First-principles data

1. amorphous In-Ga oxide (In:Ga = 2:1), In atom (bonded to 6 O; to 5 O without the defect; 2.70 Å from the defect) at interstitial H (charge +1; as a hydroxyl; nearest metals Ga at 2.4 Å, In at 2.6 Å, Ga at 2.7 Å, In at 2.7 Å and Ga at 2.8 Å): HSE06 on r2SCAN geometries (remark: such values missed their lab check, which had only other elements; a learned potential made the glass) C_Q(¹¹⁵In) 318 MHz
2. amorphous In-Zn oxide (In:Zn = 2:1), In atom (bonded to 6 O; 3.98 Å from the defect) at two interstitial H from a split H2 (charge 0; as one H on metal and a hydroxyl; the metals nearest to either H are Zn at 1.8 Å, In at 2.0 Å, Zn at 2.5 Å, In at 2.6 Å and In at 2.6 Å): HSE06 on r2SCAN geometries (remark: such values missed their lab check, which had only other elements; a learned potential made the glass; the sign means little, as η is near 1) C_Q(¹¹⁵In) -163 MHz